Simulation summary

Sr4Mg4GaSn3 [Pm]; SCAN+rVV10; average DOS within approximately ±0.4 eV of the Fermi level: 0.313 states/eV per atom
HfZrTa4 [F-43m], V substituting for Hf, 1 in 4; TASK; average DOS within approximately ±0.4 eV of the Fermi level: 1.268 states/eV per atom; DOS spin polarization near EF: -34.43 %; net magnetic moment of the simulation cell (spin only): 9.834 μB; highest spin magnetic moment among all atomic sites: 2.792 μB
GeSi13C2 [Cm, No. 8], C_Si[0] defect (site 6 of 10), simulation box of 32 atoms; GFN1-xTB (tight binding); average DOS within approximately ±0.4 eV of the Fermi level: 0.167 states/eV per atom
Mg-Zr-Ir compound Mg2ZrIr3 [P2/m, No. 10], Ti_Zr defect, substitution level 1/8; DFT (PBEsol); average DOS within approximately ±0.4 eV of the Fermi level: 0.317 states/eV per atom
Nb-In compound Nb3In [P4/mmm, No. 123]; DFT (PBEsol); average DOS within approximately ±0.4 eV of the Fermi level: 0.653 states/eV per atom; Hill-averaged shear modulus GH: 63.12 GPa; polycrystalline Young's modulus (Hill): 166.7 GPa; C11: 236.3 GPa; C12: 131.6 GPa; C13: 118.0 GPa
Y-Ni-Sn compound YNiSn [P31m, No. 157], V_Ni[0] defect (next to 6 Sn and 3 Y), simulation box of 27 atoms; HSE06 hybrid DFT; average DOS within approximately ±0.4 eV of the Fermi level: 0.379 states/eV per atom
cobalt zirconium silicide Co2ZrSi2 [I4/mmm, No. 139], Au_Si defect, substitution level 1/10; HSE12s; average DOS within approximately ±0.4 eV of the Fermi level: 0.313 states/eV per atom
vanadium silver sulfide V4AgS8 [I-4m2, No. 119]; HSE06 hybrid DFT; average DOS within approximately ±0.4 eV of the Fermi level: 0.522 states/eV per atom